Calculated properties

Q: What does AMSET without the carriers' screening of phonons (r2SCAN's bands fitted to HSE06's, with spin-orbit coupling) give for NaNiIO6 in P312?
A: The fraction of hole scattering due to polar phonons in the pure crystal at 600 K is 98 %, the thermoelectric power factor (PF) anisotropy ratio, best/worst axis, with hole doping optimized for the best axis (AMSET, T = 600 K) is 1.2, the doping-optimised p-type AMSET power factor along the most favourable axis at 600 K is 3.0 μW/(cm K²), the p-type conductivity at p = 10¹⁹ cm⁻³ and 600 K (AMSET) is 0.00 S/cm and the AMSET carrier mobility at a p-type doping level of 10¹⁹ cm⁻³ and T = 600 K is 0.0 cm²/Vs.